First-principles data

Ba3Al2Sn2, (100) film, about 11 Å thick, with Ga for the outermost Al by HSE -> E_vac − EF 3.19 eV
MgZrSb2 (magnesium zirconium antimonide) [P-3m1, no. 164], (10-10) surface plane, 14.1 Å slab by optB86b-vdW -> E_vac − EF 4.86 eV
F7In3Se, O on the F site (OF) (site 1 of 3) in a sheet, substituted fraction x = 1/21 by r2SCAN+rVV10 (remark: doubtful) -> E_vac − EF 7.58 eV
Sc2ZrIn [I4/mmm], (100) surface, 10.9 Å film by LDA -> E_vac − EF 3.65 eV
L12 MnNi3(311) [Pm-3m, no. 221], 4.2 Å slab by r²SCAN -> E_vac − EF 4.49 eV
HfFeGe (hafnium iron germanide) [P4/nmm, no. 129], (001) surface plane, 18.7 Å slab by N12 -> E_vac − EF 3.12 eV
Hf4C2SiGe [P-6m2], (11-20) surface, 6.5 Å film by r2SCAN+D3(BJ) (remark: doubtful: this method may have relaxed the cell to another structure than the given one) -> E_vac − EF 3.42 eV
Hf2Rh6C (hafnium rhodium carbide) [Fm-3m, no. 225], (111) surface plane, 18.3 Å slab by HSE -> E_vac − EF 5.12 eV